At the DFT (LDA) level, a thin film exposing the (001) face of MgZrN₂ (film thickness ca. 11 Å, Miller–Bravais indices {11-20} in the underlying hexagonal lattice) shows a VBM depth below vacuum of 3.68 eV.